formula  symmetry  system  method  remark  result
Li2C5O5·2H2O  C2/c  -  r²SCAN+rVV10  -  layer exfoliation energy 47.4 meV/Å^2; energy of exfoliation 64 meV per atom; ionization potential of the 2D sheet 5.04 eV; monolayer EA 3.02 eV
Ca3SiN3F(001) slab  C2/c  CaF termination above N, from the bulk band edges  HSE06 hybrid DFT  The ionisation energy lies outside the usual range, so it may be wrong  electron affinity χ -1.79 eV
ordered LiBaSb0.5As0.5  P-6m2  O atom occupying a Sb lattice site (OSb), under the most favorable growth conditions for the defect  r²SCAN+rVV10 with HSE06 band edges  -  charge-state +1 formation energy (E_F at the VB maximum) 0.85 eV
KNbS2(0001) slab  P63/mmc  half a layer of K termination above S, from the bulk band edges  HSE06 hybrid DFT  -  E_vac − E_VBM 1.93 eV
IrAg2Zn3  Cmmm  -  r2SCAN meta-GGA  -  bandgap calculated with spin–orbit coupling (SOC) 0.00 eV
In6IrO12(21-34) slab  R-3  O termination above In6IrO10  r2SCAN meta-GGA  -  surface energy σ 1.26 J/m2
Nb3P(110) slab  I-4  Nb termination above Nb, Nb and P  r2SCAN meta-GGA  -  outward shift δz of outer Nb atoms with respect to mid-slab -0.21 Å
Ag2BeSiS4  I-4  missing Si atom (VSi)  r²SCAN with HSE06 band edges  further charges may be stable  (2+/+) thermodynamic transition level above the valence band edge 0.71 eV; (2+/+) thermodynamic transition level below the conduction band edge 2.67 eV; (+/0) thermodynamic transition level above the valence band edge 0.90 eV; (+/0) thermodynamic transition level below the conduction band edge 2.49 eV; (0/2−) thermodynamic transition level above the valence band edge 1.43 eV; (0/2−) thermodynamic transition level below the conduction band edge 1.95 eV
chalcopyrite BeSiN2  -  native Be interstitial (Be_i)  r²SCAN with HSE06 band edges  further charges may be stable  no. of unpaired e⁻ (charge +2) 0.00; no. of unpaired e⁻ (charge +1) 1
WO3  P21/c  C on W's site  DD-RSH-CAM  -  (2+/2−) thermodynamic transition level above the valence band edge 2.55 eV; (2+/2−) thermodynamic transition level below the conduction band edge 1.43 eV
Sc2GeSe4  Fd-3m  antisite Sc on the Ge sublattice (ScGe), under the most favorable growth conditions for the defect  r²SCAN+rVV10 with HSE06 band edges  -  charge-state +1 formation energy (E_F at the VB maximum) 0.30 eV; charge-state 0 formation energy (E_F at the VB maximum) 1.53 eV
Sr3B2S6  C2/c  Cl atom occupying a S lattice site (ClS), 8f site at (0.22, 0.31, 0.78), most favorable growth conditions for the defect  r²SCAN with HSE06 band edges  -  charge-state +1 formation energy (E_F at the VB maximum) -0.14 eV; charge-state 0 formation energy (E_F at the VB maximum) 2.06 eV; charge-state -1 formation energy (E_F at the VB maximum) 4.88 eV
Zn3GaAlSe6  R3  Mg on Al's site, in the growth that favours it most  r²SCAN with HSE06 band edges  further charges may be stable  charge-state +1 formation energy (E_F at the VB maximum) 1.71 eV; charge-state 0 formation energy (E_F at the VB maximum) 0.86 eV; charge-state -1 formation energy (E_F at the VB maximum) 1.32 eV
cubic Y2O3  -  H in an interstitial position next to a Ca atom occupying an Y lattice site (H_i–Ca_Y)  PBE0  -  (+/0) thermodynamic transition level above the valence band edge 0.77 eV; (0/2−) thermodynamic transition level above the valence band edge 4.25 eV
wurtzite GaN  P63mc  nitrogen–gallium divacancy (VN–VGa)  HSE06 hybrid DFT  another spin is within 0.1 eV  net spin moment at charge +3 1 μB
Cr0.5V0.5O2  Cmmm  random alloy  r²SCAN+U  The cell didn't keep the structure that is given, since the atoms of one kind of site moved 0.22 Å together, so its values are those of a distorted form  E_f -2.32 eV/atom
theta-Al2O3  -  Be atom occupying an Al lattice site (BeAl), most favourable growth environment for this defect, position 4i, (x, y, z) = (0.09, 0, 0.3)  r²SCAN with HSE06 band edges  further charges may be stable  formation energy for E_F in the middle of the band gap 0.38 eV
3C-SiC  -  H in an interstitial position next to a B atom occupying a Si lattice site (H_i–B_Si)  HSE06 hybrid DFT  -  net spin moment at charge 0 0 μB
SrIrTeO6(10-11) slab  P312  O termination above O and Te, from the bulk band edges  r2SCAN meta-GGA  -  electron affinity χ 5.01 eV
BiScO4  Cmmm  (100) surface, ending in O over BiScO2, from the bulk band edges  HSE06 hybrid DFT  -  electron affinity χ 6.96 eV
double perovskite Ba2InNbO6  -  missing Ba atom (VBa)  r²SCAN with HSE06 band edges  further charges may be stable  emission FWHM at 300 K for electron capture in charge state -1 0.65 eV
AgZn3InS5  P1  N atom occupying a S lattice site (NS), Wyckoff position 1a (0.86, 0.13, 0.4)  DD-RSH-CAM  -  (+/−) thermodynamic transition level above the valence band edge 0.66 eV; (+/−) thermodynamic transition level below the conduction band edge 2.37 eV
BaGe4O9(10-10) slab  P321  GeO2 termination above GeO2 and, on the other side, 2 O termination above BaGe2O  r2SCAN meta-GGA  -  mean E_surf 1.32 J/m2; filled surface-state level above E_v 1.31 eV; offset of the empty surface band minimum below the bulk CBM 0.21 eV; average isotropic surface stress (positive = tensile) 0.8 N/m
CsKZrS3  C2/c  missing K atom (VK)  r²SCAN+rVV10 with HSE06 band edges  further charges may be stable  ZPL (e⁻ capture at q = 0) 2.20 eV; Franck–Condon relaxation energy on electron trapping by the 0 charge state 0.90 eV; mean phonon energy ħω for electron capture at q = 0 27 meV; Huang–Rhys factor S (lower bound, electron capture, q = 0) 32.9; classical ΔE_b for nonradiative electron capture at charge 0 0.46 eV; peak emission energy E_em for electron capture at charge 0 (if radiative) 1.29 eV
3R-MoSe2  R3m  O on Se's site, site 3a at 0 0 0.25, in the growth that favours it most  r²SCAN+rVV10 with HSE06 band edges  -  charge-state 0 formation energy (E_F at the VB maximum) 0.61 eV
monoclinic HfO2  P21/c  Ca on Hf's site next to N on O's site  r2SCAN meta-GGA  -  lowest energy found at a separation of 4.6 Å relative to the nearest-neighbor pair (charge state -3) -0.39 eV; lowest energy found at a separation of 4.92 Å relative to the nearest-neighbor pair (charge state -3) -0.48 eV
BaAl2Sb2O7(01-12) slab  R32  SbO termination above O, from the bulk band edges  HSE06 hybrid DFT  -  electron affinity χ 2.11 eV
InSb2Se  C2/m  -  r²SCAN+rVV10  -  monolayer EA 3.81 eV; monolayer thickness excluding van der Waals radii 5.06 Å; center-to-center distance between adjacent layers in the bulk 6.93 Å; closest atomic contact between neighboring layers 3.60 Å
Na4OI2  I4/mmm  (210) surface, ending in Na4OI2 over Na4OI2, from the bulk band edges  HSE06 hybrid DFT  -  E_vac − E_VBM 5.06 eV
Zr6Fe0.25Pt0.75Sb2  P-62m  random alloy  r2SCAN meta-GGA  -  average magnitude of the local Fe spin moment (atomic spheres) 0.45 μB
HfZrO4  Pc  C on O's site next to La on Zr's site, an ordered alloy  PBE0  the host may rearrange around C_O–La_Zr(+3); the host may rearrange around C_O(+4)  pairing energy for C_O•••• + La_Zr′ ⇌ (C_O–La_Zr)••• (positive if bound) 0.98 eV
NaBa4Sb3O12  Im-3m  antisite Sb on the Na sublattice (SbNa)  r²SCAN with HSE06 band edges  further charges may be stable  (4+/2+) thermodynamic transition level above the valence band edge 1.74 eV; (4+/2+) thermodynamic transition level below the conduction band edge 1.85 eV